Computed values

Au(C2H3N3)(OH)(aq) + C2H2N3⁻ = Au(C2H2N3)2⁻ + H2O, ligand, in any protonation state: 1,2,4-triazole | ωB97M-V/C-PCM//B3LYP-D4 with no outer waters (remark: the same calculation in ωB97M-V/SMD missed its lab check) | log10 of the complex formation constant at 25 °C: 15.6
amorphous In-Zn mixed oxide with a molar In-to-Zn ratio of 1:1, O atom (bonded to 1 In and 3 Zn at 1.98 to 2.24 Å), melt-quench model no. 7, without defects | r2SCAN with semicore states (remark: such values missed their lab check; a learned potential made the glass; the sign means little, as η is near 1) | ¹⁷O QCC (C_Q): 2.60 MHz